We ran r2SCAN on orthorhombic BeCu4P2 [Ibam, No. 72] and found that its net spin moment is 0.00 μB/atom.

When tetragonal Cd2MgAs2 [I41/acd, No. 142] is calculated with r2SCAN, the net spin moment is 0.00 μB/atom.

When hexagonal V4N5 [P63/mmc, No. 194] is calculated with PBEsol (remark: the magnetic order is undecided), the net spin moment is 0.05 μB/atom.

When Pb2Rh2O7 [Fd-3m] is calculated with r2SCAN, the net spin moment is 0.00 μB/atom.

When Cs2(NO3)Br [Imm2] is calculated with rev-vdW-DF2, the net spin moment is 0.00 μB/atom.

When CuScInS4 [Imma] is calculated with r2SCAN+rVV10 (remark: the magnetic order is undecided), the net spin moment is 0.03 μB/atom.

We ran r2SCAN on Ta2ReAu3 [P4/mmm] and found that its net spin moment is 0.00 μB/atom.

When monoclinic Ag2LiSbSeS3 [P21/c, No. 14] is calculated with r2SCAN, the net spin moment is 0.00 μB/atom.

We ran r2SCAN+rVV10 on MgHgAuAlO4 [P2/m] and found that its net spin moment is 0.00 μB/atom.

When LiPd3H4 [I4/mmm] is calculated with r2SCAN, the net spin moment is 0.00 μB/atom.

When MgCu3H [Pm-3m] is calculated with r2SCAN, the net spin moment is 0.00 μB/atom.

When rhombohedral NaIO3 [R3c, No. 161] is calculated with r2SCAN, the net spin moment is 0.00 μB/atom.